Computed values

## amorphous InGaZnO4 (cooled at 3 K/ps), H atom (neighbours Ga at 1.70 Å (which has 4 O), Zn at 1.87 Å (4 O); nearest O at 2.30 and 2.39 Å) at interstitial H (charge -1; as H on metal; nearest metals Ga at 1.7 Å, Zn at 1.9 Å, Ga at 2.4 Å, Ga at 2.6 Å and Ga at 3.2 Å)
HSE06 on r2SCAN geometries results
remark: such values missed their lab check, which had only other elements; a learned potential made the glass; usually not the lowest form at this charge
²H quadrupolar coupling constant (C_Q): 0.041 MHz
electric-field-gradient (EFG) asymmetry η: 0.69